Simulation summary

crystal & case & theory & remark & result \\
\hline
amorphous oxide of In and Zn in the atomic ratio 1:1 & H atom (of a hydroxyl; nearest O at 0.984 and 1.83 Å; its O has Zn at 2.03 Å (which has 5 O), In at 2.27 Å (6 O), In at 2.36 Å (5 O)) at interstitial H (charge +1; as a hydroxyl; nearest metals Zn at 2.5 Å, Zn at 2.6 Å, Zn at 2.6 Å, In at 2.6 Å and In at 2.8 Å) & HSE06 on r2SCAN geometries & such values missed their lab check, which had only other elements; a learned potential made the glass & ²H C_Q 0.236 MHz; asymmetry parameter of the nuclear quadrupole interaction 0.03 \\
A-La$_2$O$_3$ & H in an interstitial position neighboring a Zr-on-La substitution ($\mathrm{H_{i}}$–$\mathrm{Zr_{La}}$), charge +1, spin 1/2, about C1 symmetry, nucleus: Zr with 5 O at 2.05 to 2.22 Å and 1 H at 2.42 Å, part of the defect, 2.42 Å from the atom with the most spin & PBEsol on HSE06 geometries & hardly checked against measurements for such a metal; this charge is never the stable one; the orbital term is left out, and may be large; the isotropic part lacks core polarization & b(⁹¹Zr) (axial hf coupling, A∥ = a + 2b) -18.1 MHz \\
Rh at the Σ13 (431)[-111] symmetric tilt grain boundary in bcc Mo & most stable site, one solute atom per 1.01 nm² & r2SCAN meta-GGA & - & minimum Rh-Mo distance from the solute 2.48 angstrom; q$_{Bader}$ of the Rh solute -1.11 e; Voronoi volume of the Rh solute 15.5 Å3 \\
polar orthorhombic (Pca21) HfO$_2$ with Lu on 6.25% of the cation sites and compensating vacancies on 1.56% of the O sites & Hf$_{30}$Lu$_2$O$_{63}$ SQS (one configuration), (001) film strained biaxially by 0%, collective polarization reversal with role reversal of polar and spacer layers & HSE06 on r2SCAN+rVV10 geometries & - & calculated band gap E$_g$ (at the transition state) 5.53 eV \\
adsorbate-free TiN(100) & one impact of a neutral 25 eV Xe atom, at normal incidence, lateral offsets 1.08 Å from N at the top and 1.12 Å from Ti 0.2 Å down from the top, surface at 0 K & r2SCAN molecular dynamics & not checked against measurements; one trajectory, not a mean & number of broken bonds remaining in the slab 0.00 \\
one Cl atom replacing one O atom in amorphous In-Ga-Zn oxide (In:Ga:Zn atomic ratio 4:2:3) & O site, originally CN = 3 with r(O–In) = 2.05, 2.10, 2.11 Å & DD-PBE0 & a learned potential made the glass; not checked against measurements; one site in one model; includes a lasting rearrangement of the glass & reaction energy ΔE for V_O (charge 0) + ½Cl$_2$ → filled site (charge +1) with E$_F$ at the conduction band minimum (negative if favourable) -1.37 eV; reaction energy ΔE for V_O (charge +2) + ½Cl$_2$ → filled site (charge +1) with E$_F$ at the conduction band minimum (negative if favourable) -2.55 eV \\
single antimony adatom at an A-type step, with its square microfacet, on Al(111) & - & transition-state theory on PBEsol with r2SCAN+rVV10's prefactor & the same calculation in r2SCAN+rVV10 missed its lab check on barriers & hop frequency per pathway for crossing the descending step at 25 °C 5400 s⁻¹; hop frequency per pathway for crossing the descending step at 100 °C 280000 s⁻¹; hop frequency per pathway for crossing the descending step at 250 °C 2.6e+07 s⁻¹; hop frequency per pathway for crossing the descending step at 400 °C 3.2e+08 s⁻¹ \\
formation of Ni(CH$_2$CHCH$_2$)(CH$_2$CHCH)* and H* from Ni(CH$_2$CHCH$_2$)$_2$* on the Ni/Si-terminated NiSi(111) slab with Ni preadsorbed at an areal density of 7.8 nm⁻² & surface cell area 1.16 nm² & harmonic transition-state theory on r2SCAN+rVV10//rev-vdW-DF2 & the same calculation in rev-vdW-DF2 missed its lab check on clean surfaces' barriers; an adsorbed state may be short-lived; the barrier may be far too high, as the path may not begin at the reactant's lowest pose; a lower path, on which other bonds change too, may exist; may be too fast, as any rise to the separated fragments isn't counted & log10 of the forward rate constant in s⁻¹ at 200 °C 1.6; log10 of the forward rate constant in s⁻¹ at 300 °C 3.5; log10 of the forward rate constant in s⁻¹ at 400 °C 4.8 \\
H$_3$PO$_4$-mediated In–As bond scission in the InAs model cluster InCl$_2$(H$_2$O)-AsH$_2$ in water & 3 additional explicit water molecules, 1 M etchant, pathway in which the metal first binds the incoming group & r2SCAN-D4/SMD//B3LYP-D4 & this method missed its lab check; the metal has fewer neighbors than in many solids, so may react far more easily than its film; the metal may hold too few waters; ωB97M-V's barriers on metals are below measured ones & log10 of the Eyring rate constant per bond (s⁻¹) at 25 °C and 1 M etchant 2.0 \\
the gas-phase dissociative electron attachment e⁻ + SnCl4(OH2) → SnCl4⁻ + H2O & - & CCSD(T)//ωB97X-D3(BJ) & not checked against measurements & thermochemical threshold at 0 K -2.11 eV \\
gas-phase abstraction Ru(cod)(CO)3 + H → Ru(cyclo[CH2CH2CHCHCH2CHCHCH])(CO)3 + H2 & cod: 1,5-cyclooctadiene & ωB97X-D3(BJ) & - & reaction entropy ΔS$_r$ (298 K, 1 bar) 25.0 J/(mol K); ZPE contribution to the enthalpy of reaction -10.0 kJ/mol \\
α-Al$_2$O$_3$ (surface orientation (1$\bar{1}$02), no adsorbates) & ordered monolayer of the carboxylic acid C11H5F17O2 (R-COOH → RCOO* + H*, R = 1H,1H,2H,2H-perfluorodecyl, H* on a surface anion), 3.08 molecules/nm², 3 per cell & optB88-vdW on rev-vdW-DF2 geometries & not checked against measurements & ΔE$_{rxn}$ per molecule (vs uncoated surface + gas, negative if favourable) -4.25 eV \\